Calculated properties

| formula | space group | case | functional | remark | result |
|---|---|---|---|---|---|
| P63mc phase of ZnO incorporating 2.6×10²¹ La atoms per cm³ in place of 6.25% of its Zn atoms | - | periodic neutral impurities, r2SCAN lattice of the undoped host, spin-orbit coupling neglected | HSE06 on r2SCAN geometries | not checked against measurements | impurity scattering potential for electrons (rms matrix element times cell volume) at q = 0.60 Å⁻¹ and 1.05 eV from the conduction band edge 75 eV Å³ |
| gaseous GeMe(NH2)3 | - | name: triamino(methyl)germane | ωB97M-V//ωB97X-D3(BJ) | - | N(2p) character of the hole left by vertical ionisation 98 %; r_rms (ionized orbital, vertical ionization) 1.9 Å |
| exchange reaction HF + [TeO(OH)5]⁻ ⇌ H2O + [TeOF(OH)4]⁻ in aq. solution | - | - | ωB97M-V/SMD//B3LYP-D4 with 12 explicit outer waters plus a DLPNO-CCSD(T) correction found without them | not checked against measurements, and ωB97M-V/SMD's mean absolute error on binding constants is 1.8 log units | log_10 K (25 °C) 1.3 |
| gas-phase dissociation HNEtMe → NHEt + CH3 | - | parent molecule: ethylmethylamine | CCSD(T)//ωB97X-D3(BJ) | not checked against measurements | bond strength (BDE, 0 K) 3.41 eV |
| W2C | P-31m | Ti migration by the vacancy mechanism, on W's site, paired with a vacancy of W | RPBE on r2SCAN geometries | the same calculation in r2SCAN missed its lab check | activation energy for diffusion with a frozen-in vacancy concentration 3.01 eV |
| rhodium cluster containing 2 atoms, supported on ruthenium(0001) | - | most stable structure located, not reacted with the substrate | r2SCAN+rVV10 | this method missed its lab check | energy per atom to break the cluster up completely into isolated adatoms on the surface 0.15 eV; dissociation energy for loss of one atom as an isolated adatom 0.29 eV; energy per atom relative to the bulk metal 0.73 eV; per-atom atomisation energy of the adsorbed cluster into gas-phase atoms, leaving the clean slab 5.05 eV |
| Ga-doped polar orthorhombic ZrO2 (Pca2₁) with Ga on 6.25% of cation sites and charge-compensating vacancies on 1.56% of O sites | - | (111) film, biaxial strain ε = -1%, one quasi-random cation arrangement in a Zr30Ga2O63 cell | r2SCAN+rVV10 | the polar phase is strongly distorted | effective coordination number of gallium 4.3; average bond length lav of Ga 1.908 Å; effective coordination number of zirconium 6.5; average bond length lav of Zr 2.133 Å; effective coordination number of oxygen 3.2; average bond length lav of O 2.119 Å |
| α-cristobalite SiO2(101) with 4.9 single silanols per nm² | - | etch step (*O)3Ti(OH) + HF(g) → (*O)3TiF + H2O(g) (HF replacing OH; Ti in place of the reacting Si atom), 1.63 nm² cell | HSE06-D3(BJ)//r2SCAN+rVV10 | r2SCAN+rVV10 missed its lab check on barriers; a higher saddle may lie on the way; the saddle covers only a later part of the step; the saddle covers only part of the step | activation energy of the reverse reaction starting from the adsorbed products 0.20 eV |
| Hf0.5Zr0.5O2 with the monoclinic P21/c structure, Al acceptors on 12.5% of the cation sublattice, O-site vacancies (3.12%) providing charge compensation | - | epitaxially strained to the (001) plane of the polar phase at +2% biaxial strain, in its own lowest-energy orientation, single Hf14Zr14Al4O62 SQS | r2SCAN+rVV10 | - | mean Bader charge on Al atoms 2.60 e; mean Bader charge on Hf atoms 2.71 e; mean Bader charge on Zr atoms 2.67 e; mean Bader charge on O atoms -1.38 e |
| LaAuAl3 | I4mm | r2SCAN structure | r2SCAN + Boltzmann transport with a constant mean free path | this method missed its lab check | ordinary Hall coefficient R0 at 295 K in a weak field parallel to a (negative for electron-like carriers) 3.65 ×10⁻¹⁰ m³/C; ordinary Hall resistivity per unit field ρH/B at 295 K for weak B along c (negative for electron-like conduction) 4.47 ×10⁻¹⁰ m³/C; ordinary Hall effect (OHE) coefficient averaged over orientations at 295 K (weak field, negative for electrons) 3.92 ×10⁻¹⁰ m³/C |
| gaseous MoClBr4 | - | name: tetrabromochloromolybdenum | ωB97M-V//ωB97X-D3(BJ) | not checked against measurements | vertical electron affinity EA_v 3.69 eV; adiabatic electron affinity 4.44 eV; vertical electron detachment energy of the anion 4.52 eV |
| gaseous Mg(OMe)⁺ | - | singlet, cation of: methoxomagnesium | ωB97X-D3(BJ) | - | ZPVE 1.137 eV; min. harmonic vib. freq. 88 cm-1; highest normal-mode frequency (harmonic) 3140 cm-1 |
| the reaction Mo(CH2CHCH2)4(g) + 2 CH3CH(CH3)OH(g) → Mo(s) + 2 CH3C(CH3)O(g) + 4 CH3CHCH2(g) | - | - | optB88-vdW//rev-vdW-DF2 | this method missed its lab check, putting depositions too far uphill | ΔE_elec of reaction -0.65 eV; reaction free energy at 200 °C with each gas at 1 bar -4.00 eV; reaction free energy at 300 °C with each gas at 1 bar -4.63 eV; reaction free energy at 400 °C with each gas at 1 bar -5.26 eV |
| a free-standing (001) film of 6 cation layers cut from polar orthorhombic (Pca21) HfO2 | - | polar axis c, at +3% biaxial strain, bare, faces named by its polarization as cut | r2SCAN+rVV10 | not checked against measurements; the film left that phase as it relaxed, and what it became depends on the search | average bond length d_avg of O coordinated to 2 metal atoms at the surface with negative polarization charge 1.97 Å; mean QTAIM charge of O coordinated by 2 cations at the negative-polarization surface -1.21 e; average bond length d_avg of O coordinated to 4 metal atoms at the surface with negative polarization charge 2.24 Å; mean QTAIM charge of O coordinated by 4 cations at the negative-polarization surface -1.38 e |
| Fe-doped polar orthorhombic ZrO2 (Pca2₁) with Fe on 12.5% of cation sites and charge-compensating vacancies on 3.12% of O sites | - | stress-free boundary conditions, one quasirandom Zr28Fe4O62 simulation cell, whole-cell polarization switching that swaps polar and spacer layers | PBEsol | the same calculation in r2SCAN+rVV10 missed its lab check; real films switch at far lower fields | intrinsic Ec from the steepest slope of the path (forward) 8.6 MV/cm; intrinsic switching field from the maximum slope of the energy path, backward 5.2 MV/cm |
| elementary step SiClI3* → SiI3* + Cl* on the Si-terminated (011) surface of PtSi (axes b < a < c) | - | - | optB88-vdW//rev-vdW-DF2 | the same calculation in rev-vdW-DF2 missed its lab check; a pose with a barely broken bond is lower; the path may rise further; it probably has a faster way to split; only an estimate, as no saddle converged | energy barrier for the surface reaction from the adsorbed initial state 0.07 eV |
| WAl5 | P6_322 | (10-11) surface, outer planes as cut: Al/Al/Al/W at depths of 0.0/0.3/0.7/1.0 Å | r2SCAN+rVV10//rev-vdW-DF2 | not checked against measurements; the surface reconstructs far from this termination | surface energy γ (at mid-range chemical potentials) 2.02 J m-2 |
| substitutional N on the Si site in freestanding WSi2N4 monolayer | - | - | rev-vdW-DF2 | such values missed their lab check | ε(0/1-) − Ev 0.63 eV; Ec − ε(0/1-) 1.44 eV; ε(0/-1) vs. vacuum -4.71 eV |
| one excess Al atom in organosilicate low-k dielectric (SiCOH) with 1/4 of bridges as CH2 | - | in charge state 0, mean value across supercells | r2SCAN | the glass is a bond-switching model | Bader charge of Al at the start of migration 1.63 e; initial-state total magnetic moment for migration 1 μB; Al nearest-neighbor distance before migration 1.61 Å; initial-state strain energy of the glass matrix for migration 4.91 eV |
| pristine (0001) facet of Co | - | ordered monolayer of the amine C18H39N (R-NH2 → RNH2*, R = octadecyl), 5.44 molecules per square nanometre, with 2 in the computational cell | BEEF-vdW on rev-vdW-DF2 geometries | not checked against measurements | ΔE_rxn per molecule (vs uncoated surface + gas, negative if favourable) -1.48 eV; work function Φ of the uncoated substrate 5.14 eV |
| V_N near the Si3N4/Al0.25Ga0.75N interface on the polar faces of Al0.25Ga0.75N | - | 1.2 Å into the amorphous Si3N4 from interface 1, the metal face, (0001), of Al0.25Ga0.75N against Si3N4, at a site bonded to 1 Ga + 2 Si | HISS | one site in one model; the same calculation in HSE06 missed its lab check | U_eff (q = +2) -0.71 eV; U_eff (q = +1) 2.29 eV; U_eff (q = 0) 0.25 eV |
| Si dangling bond (backed by three O) with added F near the interface of SiO2 on Si0.75Ge0.25(110) strained to Si | - | distance from interface 2 into the amorphous SiO2: 4.3 Å | r2SCAN | one site in one model; the site was built around H, so may be tight; a lower structure may be missing; not checked against measurements | energy change upon passivation, with atoms supplied by or released as F2 molecules and the Fermi energy at the center of the Si0.75Ge0.25 bandgap (negative when exothermic) -6.17 eV; passivation reaction energy (negative if exothermic) from HF, releasing 1/2 H2 (Fermi level at mid-gap of Si0.75Ge0.25) -3.35 eV |
| diamond-cubic germanium | - | C(i) center, q = +1, S = 1/2, n_def = 1 × 10²⁰ cm⁻³, no scattering by free electrons or holes | r2SCAN + T-matrix and Boltzmann transport | this method missed its lab check on dopants that give free carriers; leaves out scattering by the defect's spin or reorientation; rough, as its electronic state depends on the k-points | κ_lat(200 K) 47.6 W m⁻¹ K⁻¹; κ_lat(400 K) 27.5 W m⁻¹ K⁻¹; κ_lat(600 K) 19.6 W m⁻¹ K⁻¹ |
| reaction Rh(C2H4)2Cp(g) + 3/2 Al(CH3)2Cl(g) → RhAl(s) + 1/2 AlCl3(g) + CpH(g) + 2 C2H4(g) + 3/2 C2H2(g) + 5/2 H2(g) | - | - | rev-vdW-DF2 | this method missed its lab check, putting depositions too far uphill | ΔE_elec of reaction 3.21 eV; reaction free energy at 200 °C with each gas at 1 bar -0.36 eV; reaction free energy at 300 °C with each gas at 1 bar -0.98 eV; reaction free energy at 400 °C with each gas at 1 bar -1.59 eV |